First-principles data

* Pt3In2Se2 [R-3m], (0001) surface: r²SCAN surface energy 0.35 J/m2
* monoclinic dichromium nitride [P2₁/c, no. 14], (111̄) facet: r²SCAN surface energy 1.64 J/m2
* rhombohedral nitrogen(III) fluoride [R3m, no. 160], (022̄1) facet: r2SCAN+rVV10 surface energy 0.07 J/m2
* monoclinic Ta₂W₃Si₁₀ [C2/m, no. 12], (101̄) facet: r²SCAN surface energy 2.37 J/m2
* tetragonal PbTh₂O₂ [I4/mmm, no. 139], (102) facet: r²SCAN surface energy 1.04 J/m2
* monoclinic Ba₈In₈O₁₉ [Cm, no. 8], (001) facet: r²SCAN (remark: may be polar) surface energy 1.03 J/m2
* BeIn6As4Se4 [F-43m], (111) surface: r2SCAN+rVV10 (remark: may be polar) surface energy 0.90 J/m2
* tetragonal Ca₂Ge₇O₁₆ [P4̄b2, no. 117], (001) facet: r²SCAN surface energy 1.29 J/m2